Compound  Space group  Theory  Result
CaMg2In2  I4/mmm  DFT (r2SCAN)  average QTAIM charge of Ca 1.41 e; average QTAIM charge of Mg 1.36 e; average QTAIM charge of In -2.06 e
tetragonal Mn1 Rb1 Se2  I$\bar{4}$m2  r²SCAN+rVV10  average QTAIM charge of Rb 0.79 e; average QTAIM charge of Mn 1.13 e; average QTAIM charge of Se -0.96 e
orthorhombic Cl8 Cs3 W1  Cmc2$_1$  r²SCAN+U+rVV10  average QTAIM charge of Cs 0.87 e; average QTAIM charge of W 2.38 e; average QTAIM charge of Cl -0.62 e
BaNi3Zn2  P6/mmm  DFT (r2SCAN)  average QTAIM charge of Ba 1.13 e; average QTAIM charge of Ni -0.37 e; average QTAIM charge of Zn -0.01 e